Calculated properties

amorphous InGaZnO4 quenched at 3 K/ps, Zn atom (bonded to 4 O at 1.93 to 2.03 Å), non-defective cell, melt-quench realization 2 / HSE06 on r2SCAN geometries (remark: such values missed their lab check; a learned potential made the glass) / electric quadrupole interaction constant C_Q(⁶⁷Zn) 14.7 MHz